{"formula": "gas-phase dissociative electron attachment e⁻ + Hf(OMe)4(AsH3) → Hf(OMe)3(AsH3)⁻ (rearranged) + OCH3", "xc": "ωB97M-V//ωB97X-D3(BJ)", "remark": "not checked against measurements", "0 K thermochemical threshold energy [eV]": 4.43}